unsupported 8-cation-layer HfO2 (-111) slab cleaved from the monoclinic P21/c phase, 4 H2O adsorbed on each surface per 44 Å² cell; r2SCAN+rVV10 (remark: not checked against measurements); Δd_1,2/d_bulk (cation layers counted from the surface, average of both surfaces): -0.2 %; Δd_2,3/d_bulk (cation layers counted from the surface, average of both surfaces): 0.1 %; Δd_3,4/d_bulk (cation layers counted from the surface, average of both surfaces): 0.1 %; Δd_4,5/d_bulk (cation layers counted from the surface, average of both surfaces): 0.0 %